At the r²SCAN level, TiV₂C₃ (space group Immm) (spin-orbit: if heavy) shows a logarithmic average phonon frequency ω_log in r2SCAN, including any spin-orbit correction of 30.9 meV, a London magnetic penetration depth of the defect-free crystal (r2SCAN plus any SOC correction) of 50 nm, a ξ_0 (clean limit, r2SCAN + any SOC correction) of 42 nm, a superconducting gap variation across the Fermi surface (r2SCAN, SOC-corrected where applicable) of 71 % and an electron–phonon coupling constant times mean square phonon energy (r2SCAN, including any spin–orbit correction) of 1262 meV². At the r²SCAN level, LiCoB₄ (space group Cmmm) (spin-orbit: if heavy) shows a logarithmic average phonon frequency ω_log in r2SCAN, including any spin-orbit correction of 41.1 meV, a London magnetic penetration depth of the defect-free crystal (r2SCAN plus any SOC correction) of 61 nm, a ξ_0 (clean limit, r2SCAN + any SOC correction) of 324 nm, a superconducting gap variation across the Fermi surface (r2SCAN, SOC-corrected where applicable) of 76 % and an electron–phonon coupling constant times mean square phonon energy (r2SCAN, including any spin–orbit correction) of 1322 meV². According to r²SCAN, AlTi₄N₅ (space group R3̄m) (spin-orbit: if heavy) has a logarithmic average phonon frequency ω_log in r2SCAN, including any spin-orbit correction of 34.9 meV, a London penetration depth λ_L in the clean limit of 56 nm, a ξ_0 (clean limit, r2SCAN + any SOC correction) of 44 nm, a superconducting gap variation across the Fermi surface (r2SCAN, SOC-corrected where applicable) of 31 % and an electron–phonon coupling constant times mean square phonon energy (r2SCAN, including any spin–orbit correction) of 1238 meV². According to r²SCAN, ScZr₂ (space group R3̄m) (spin-orbit: if heavy) has a logarithmic average phonon frequency ω_log in r2SCAN, including any spin-orbit correction of 13.7 meV, a London magnetic penetration depth of the defect-free crystal (r2SCAN plus any SOC correction) of 78 nm, a ξ_0 (clean limit, r2SCAN + any SOC correction) of 25 nm, a superconducting gap variation across the Fermi surface (r2SCAN, SOC-corrected where applicable) of 59 % and an electron–phonon coupling constant times mean square phonon energy (r2SCAN, including any spin–orbit correction) of 226 meV². According to r²SCAN, YSc₂Zr (space group R3̄m) (spin-orbit: if heavy) has a logarithmic average phonon frequency ω_log in r2SCAN, including any spin-orbit correction of 11.5 meV, a London magnetic penetration depth of the defect-free crystal (r2SCAN plus any SOC correction) of 88 nm, a ξ_0 (clean limit, r2SCAN + any SOC correction) of 19 nm, a superconducting gap variation across the Fermi surface (r2SCAN, SOC-corrected where applicable) of 83 % and an electron–phonon coupling constant times mean square phonon energy (r2SCAN, including any spin–orbit correction) of 190 meV². At the r²SCAN level, perovskite-type Sc₃InB (spin-orbit: if heavy) shows a logarithmic average phonon frequency ω_log in r2SCAN, including any spin-orbit correction of 21.7 meV, a London magnetic penetration depth of the defect-free crystal (r2SCAN plus any SOC correction) of 89 nm, a ξ_0 (clean limit, r2SCAN + any SOC correction) of 60 nm, a superconducting gap variation across the Fermi surface (r2SCAN, SOC-corrected where applicable) of 48 % and an electron–phonon coupling constant times mean square phonon energy (r2SCAN, including any spin–orbit correction) of 603 meV². At the r²SCAN level, MoTc₂Ga (space group P4₂/mmc) (spin-orbit: if heavy) shows a logarithmic average phonon frequency ω_log in r2SCAN, including any spin-orbit correction of 19.9 meV, a London magnetic penetration depth of the defect-free crystal (r2SCAN plus any SOC correction) of 42 nm, a ξ_0 (clean limit, r2SCAN + any SOC correction) of 249 nm, a superconducting gap variation across the Fermi surface (r2SCAN, SOC-corrected where applicable) of 69 %, an electron–phonon coupling constant times mean square phonon energy (r2SCAN, including any spin–orbit correction) of 249 meV² and a depairing current density J_d of the defect-free crystal of 23 MA/cm². At the Eliashberg theory (on r²SCAN's linear response, with PBEsol's spin-orbit correction) level, YbRuSi₃ (space group I4mm) (spin-orbit: if heavy) shows a logarithmic average phonon frequency ω_log in r2SCAN, including any spin-orbit correction of 15.9 meV. At the r²SCAN level, Sc₈O₆N (space group Fm3̄m) (spin-orbit: if heavy) shows a logarithmic average phonon frequency ω_log in r2SCAN, including any spin-orbit correction of 32.4 meV, a London magnetic penetration depth of the defect-free crystal (r2SCAN plus any SOC correction) of 86 nm, a ξ_0 (clean limit, r2SCAN + any SOC correction) of 89 nm, a superconducting gap variation across the Fermi surface (r2SCAN, SOC-corrected where applicable) of 65 %, an electron–phonon coupling constant times mean square phonon energy (r2SCAN, including any spin–orbit correction) of 688 meV² and a μ₀H_c(0 K) of 33 mT. According to r²SCAN, antifluorite diberyllium boride (spin-orbit: if heavy) has a logarithmic average phonon frequency ω_log in r2SCAN, including any spin-orbit correction of 57.6 meV, a London magnetic penetration depth of the defect-free crystal (r2SCAN plus any SOC correction) of 27 nm, a ξ_0 (clean limit, r2SCAN + any SOC correction) of 100 nm, a superconducting gap variation across the Fermi surface (r2SCAN, SOC-corrected where applicable) of 9 % and an electron–phonon coupling constant times mean square phonon energy (r2SCAN, including any spin–orbit correction) of 2314 meV². At the r²SCAN level, TiNbCu (space group P4/nmm) (spin-orbit: if heavy) shows a logarithmic average phonon frequency ω_log in r2SCAN, including any spin-orbit correction of 17.3 meV, a London magnetic penetration depth of the defect-free crystal (r2SCAN plus any SOC correction) of 49 nm, a ξ_0 (clean limit, r2SCAN + any SOC correction) of 78 nm, a superconducting gap variation across the Fermi surface (r2SCAN, SOC-corrected where applicable) of 60 % and an electron–phonon coupling constant times mean square phonon energy (r2SCAN, including any spin–orbit correction) of 279 meV². At the r²SCAN level, Mo4TcSiB2 (space group I4/mcm) (spin-orbit: if heavy) shows a logarithmic average phonon frequency ω_log in r2SCAN, including any spin-orbit correction of 19.8 meV, a London magnetic penetration depth of the defect-free crystal (r2SCAN plus any SOC correction) of 63 nm, a ξ_0 (clean limit, r2SCAN + any SOC correction) of 15 nm, a superconducting gap variation across the Fermi surface (r2SCAN, SOC-corrected where applicable) of 21 % and an electron–phonon coupling constant times mean square phonon energy (r2SCAN, including any spin–orbit correction) of 685 meV². At the r²SCAN level, fluorite-type cobalt disilicide (space group Fm3̄m) (spin-orbit: if heavy) shows a logarithmic average phonon frequency ω_log in r2SCAN, including any spin-orbit correction of 27.4 meV, a London magnetic penetration depth of the defect-free crystal (r2SCAN plus any SOC correction) of 36 nm, a ξ_0 (clean limit, r2SCAN + any SOC correction) of 1995 nm and an electron–phonon coupling constant times mean square phonon energy (r2SCAN, including any spin–orbit correction) of 438 meV². At the r²SCAN level, LiSc₂O₃ (space group I4/mmm) (spin-orbit: if heavy) shows a logarithmic average phonon frequency ω_log in r2SCAN, including any spin-orbit correction of 33.9 meV, a London magnetic penetration depth of the defect-free crystal (r2SCAN plus any SOC correction) of 51 nm, a ξ_0 (clean limit, r2SCAN + any SOC correction) of 356 nm, a superconducting gap variation across the Fermi surface (r2SCAN, SOC-corrected where applicable) of 71 % and an electron–phonon coupling constant times mean square phonon energy (r2SCAN, including any spin–orbit correction) of 709 meV². According to r²SCAN, ZnGa₃ (space group Cm) (spin-orbit: if heavy) has a logarithmic average phonon frequency ω_log in r2SCAN, including any spin-orbit correction of 12.3 meV, a London magnetic penetration depth of the defect-free crystal (r2SCAN plus any SOC correction) of 39 nm, a ξ_0 (clean limit, r2SCAN + any SOC correction) of 935 nm and an electron–phonon coupling constant times mean square phonon energy (r2SCAN, including any spin–orbit correction) of 128 meV². According to r²SCAN, EuGe2-type barium disilicide (spin-orbit: if heavy) has a logarithmic average phonon frequency ω_log in r2SCAN, including any spin-orbit correction of 21.2 meV, a London magnetic penetration depth of the defect-free crystal (r2SCAN plus any SOC correction) of 66 nm, a ξ_0 (clean limit, r2SCAN + any SOC correction) of 5726 nm and an electron–phonon coupling constant times mean square phonon energy (r2SCAN, including any spin–orbit correction) of 254 meV².